1. AgCdAlTe₃ (space group Cm), Co-for-Al substitution (CoAl), 1-in-6 replacement: r2SCAN (remark: doubtful: the moment doesn't fit the electron count, so bands are partly filled on this k-mesh) net spin magnetization integrated over the cell 3.08 μB, maximum site-projected spin moment 2.354 μB
2. Al₇As₂Sb₅ (space group R3m), Pb-for-Al substitution (PbAl) (site 3 of 7), 1-in-21 replacement: HSE06 (remark: doubtful) net spin magnetization integrated over the cell 0.500 μB, maximum site-projected spin moment 0.060 μB
3. CaZn₃F₈ (space group Cm), neutral Zn vacancy (VZn) (site 1 of 3), 36 atoms per supercell: LDA (remark: doubtful) net spin magnetization integrated over the cell 0.000 μB
4. La₂LuScO₆ (space group P6̄m2), Cl-for-O substitution (ClO) (next to 3 Lu), 1-in-24 replacement: PBEsol net spin magnetization integrated over the cell 1 μB, maximum site-projected spin moment 0.059 μB